formula  case  functional  remark  result
HfO2:Ca (Pca2₁, 6.25% cation-site substitution, 3.12% of O sites vacant for charge balance)  (001) film, in-plane biaxial strain 0%, a single quasi-random Hf30Ca2O62 configuration  r2SCAN+rVV10  not checked against measurements  mean static dielectric constant at fixed strain 20.7; low-frequency dielectric constant along the growth direction at constant strain 21.9; average ion-clamped dielectric constant ε∞ 4.61; static dielectric constant along the long a axis at fixed strain 18.7; ε22(0), electronic plus ionic, at fixed strain 21.4; εcc(0) at fixed strain, c being the polar axis 21.9
polar o-phase ZrO2 (Pca2_1) doped with Ca on 3.12% of cation sites, with 1.56% of the O sites vacant for charge compensation and a further 1.56% vacant uncompensated  cell and ions relaxed to zero stress, single Zr31CaO62 SQS cell  LDA  not checked against measurements  mean static dielectric constant at fixed strain 25.4; average ion-clamped dielectric constant ε∞ 5.66; static dielectric constant along the long a axis at fixed strain 21.4; ε22(0), electronic plus ionic, at fixed strain 26.5; εcc(0) at fixed strain, c being the polar axis 28.5